Calculated properties

At the HSE06 level, FeNiTa3 (Cmme, no. 67) shows a calculated band gap of 0.00 eV.

According to r2SCAN-L, BiLaNa2Se4 (P2/m, no. 10) has a calculated band gap of 1.83 eV.

At the r2SCAN level, AlCoLa3S7 (P63, no. 173) (spins ferromagnetic) shows a calculated band gap of 0.46 eV.

At the HISS level, CuGaPd2 (P4/mmm, no. 123) (+1.6% biaxial strain in the (001) plane) shows a calculated band gap of 0.00 eV.

At the rMS-RPBEl level, GaSc3 (Pm-3m, no. 221) shows a calculated band gap of 0.00 eV.

According to LDA, Ru2WZn (P4/mmm, no. 123) has a calculated band gap of 0.00 eV.

According to HSE06, CsF4P (C2, no. 5) has a calculated band gap of 5.94 eV.

At the DD-RSH-CAM level, C4H12F4O2Se2Pb2 (P-1, no. 2) (at 4.5 GPa) shows a calculated band gap of 6.59 eV.

According to evGW0@r2SCAN, AlIn3O12Y4 (P-1, no. 2) has a calculated band gap of 5.08 eV.

At the LDA level, C14H16Ag2N6O8 (P-1, no. 2) shows a calculated band gap of 2.68 eV.

At the PBEsol+SOC level, Cr2Hf4IrRh (P4/mmm, no. 123) shows a calculated band gap of 0.00 eV.

At the evGW0@r2SCAN level, Mg2PbTe4Zn (Pm, no. 6) (+1.5% uniaxial strain along [100]) shows a calculated band gap of 1.40 eV.

According to EV93, Cs2F6LiRh (P-3m1, no. 164) (-2% uniaxial strain along [11-20]) has a calculated band gap of 2.51 eV.

According to LDA, GaN3ScY (Imm2, no. 44) has a calculated band gap of 0.82 eV.

At the rev-vdW-DF2 level, In2Se3Zr (P21/m, no. 11) (+1.2% biaxial strain in the (010) plane) shows a calculated band gap of 0.00 eV.

According to HSE06, LiTe2Yb (R-3m, no. 166) (remark: 4f levels left out) has a calculated band gap of 1.65 eV.